Simulation summary

| Crystal | Case | Functional | Isotropic ¹¹B hyperfine coupling constant [MHz] | A_dip(¹¹B) (A∥ = A_iso + 2A_dip) [MHz] | e²qQ/h for ¹¹B [MHz] | N↑ − N↓ in the atom's Voronoi cell [electrons] |
|---|---|---|---|---|---|---|
| zinc-blende BN | C-for-N substitution complexed with a N vacancy defect (C(N)–Vac(N)), charge -1, spin 1/2, about Cs symmetry, nucleus: B with 4 N at 1.54 to 1.57 Å, 5.16 Å from the atom with the most spin, mean of 2 alike | DD-PBE0 on HSE06 geometries | 8.23 | 1.07 | -0.31 | 0.009 |